the gas-phase protolysis Hf(CH3O)4 + HCl → Hf(CH3O)3Cl + CH3OH by r²SCAN-D4//ωB97X-D3(BJ) (remark: the same calculation in ωB97M-V missed its lab check on transition metals' reaction enthalpies) -> 298 K reaction enthalpy -38.2 kJ/mol
gas-phase reaction Al(C2H5)2(dmap) → Al(CH3NCH2CH(CH3)O)(C2H5)2 + CH3, dmap: 1-dimethylamino-2-propoxide by ωB97M(2)//PBE0-D3(BJ) (remark: not checked against measurements) -> ΔH_298K of reaction 334.5 kJ/mol